Simulation summary

Q: What does r2SCAN meta-GGA give for selenium-doped In2O3 (Ia-3) containing 4.8×10²⁰ cm⁻³ of substitutional Se_O (1.04% of that sublattice) (neutral dopants on a regular lattice, r2SCAN cell of the dopant-free crystal, SOC off) (remark: not checked against measurements)?
A: The theoretical mean energy of the Se p level in the gap (above the valence band edge) is 0.67 eV, the theoretical bottom of the Se p level in the gap (above the valence band edge) is 0.65 eV, the theoretical top of the Se p level in the gap (above the valence band edge) is 0.68 eV, the filling of the Se p level in the gap is 100 % and the share on Se of the Se p level in the gap is 29 %.

Q: What does LAK on r2SCAN geometries give for selenium-doped In2O3 (Ia-3) containing 9.5×10²⁰ cm⁻³ of substitutional Se_O (2.08% of that sublattice) (neutral dopants on a regular lattice, r2SCAN cell of the dopant-free crystal, SOC off) (remark: not checked against measurements)?
A: The theoretical mean energy of the Se p level in the gap (above the valence band edge) is 0.57 eV, the theoretical bottom of the Se p level in the gap (above the valence band edge) is 0.20 eV, the theoretical top of the Se p level in the gap (above the valence band edge) is 0.74 eV, the filling of the Se p level in the gap is 100 % and the share on Se of the Se p level in the gap is 28 %.